Task: estimate the r²SCAN+D3(BJ) result for Al3P2As (No. 20) (remark: doubtful: it includes the strain energy of another functional's geometry).
Answer: energy relative to the I-4m2 ordering -1.671 meV/atom

Task: estimate the PW91 result for an atomically thin sheet of SnO.
Answer: electron affinity 2.1 eV

Q: What does r²SCAN+rVV10 give for BiTaC2 (No. 156)?
A: The density of states within about 0.4 eV of the Fermi energy is 0.308 states/eV per atom.

Q: What does GGA-PBEsol give for PdCuAuSn (No. 25) (biaxial ε∥ = -2.4%, (100) plane)?
A: The atomic volume is 16 Å^3/atom.

Task: estimate the GGA-PBEsol result for LuIn2Si (P4/mmm) (remark: without LO-TO splitting).
Answer: highest optical phonon frequency at Γ 203 1/cm

Task: estimate the GW (G0W0@PBEsol) result for ZrSiC2 (No. 186) (under uniaxial strain of -2.25% in the [0001] direction).
Answer: calculated Eg (direct) 1.233 eV

Task: estimate the DFT-LDA result for ordered Ge0.5Si0.5O2 (No. 65) (biaxial ε∥ = +3%, (001) plane).
Answer: atomic volume 9 Å^3/atom

Q: What does rev-vdW-DF2 give for Re2O4Cl5 (P1) (+1.5% biaxial strain in the (001) plane, other dimensions held)?
A: The net magnetization is 0.1 μB per atom.

Q: What does PW91 give for KAgMnS2 (No. 119) (remark: not the ground state)?
A: The average electron effective mass is 1.72 m_0.

Q: What does GGA-PBE give for ordered Al0.25In0.75Bi (No. 215) (remark: without LO-TO splitting)?
A: The highest optical phonon frequency at Γ is 241 1/cm.

Task: estimate the GGA-PBEsol result for SrIn2Ag (No. 123) (under uniaxial strain of +1.5% in the [100] direction).
Answer: c-axis lattice parameter 7.889 Å, theoretical density 7.110 g cm⁻³, mean nearest-neighbour distance 3.087 Å, min. Sr–1NN distance 3.442 Å, distance from Sr to its farthest first-shell neighbor 3.944 Å and ⟨ε⊥⟩ -0.412 %

Q: What does GGA-PBE give for La4AgHgCu2Sb8 (No. 121) (under uniaxial strain of -1% in the [001] direction)?
A: The ⟨ε⊥⟩ is 0.257 %.

Q: What does HSE06@PBE give for Sn3S2Se4 (No. 156)?
A: The calculated VBM–CBM gap is 1.3 eV.

Q: What does DFT-LDA give for Zn3In2Si3N8 (No. 6) (under uniaxial strain of -1.5% in the [100] direction)?
A: The hole conductivity effective mass (directional harmonic mean) is 0.819 m_0.

Q: What does PET-OMat-S (machine-learned potential) give for C11b WSi2 (biaxial ε∥ = -1%, (001) plane)?
A: The strain energy per atom is 4.293 meV/atom and the half-trace of the in-plane stress tensor (compression negative) is -5.046 GPa.

Q: What does TPSS give for CoAg3 (No. 166)?
A: The density of states within about 0.2 eV of the Fermi energy is 0.591 states/eV per atom, the mean carrier speed at the Fermi energy is 5.041 10⁵ m/s, the DOS spin polarization near EF is -53.35 % and the largest local magnetic moment (spin contribution) is 1.897 Bohr magnetons.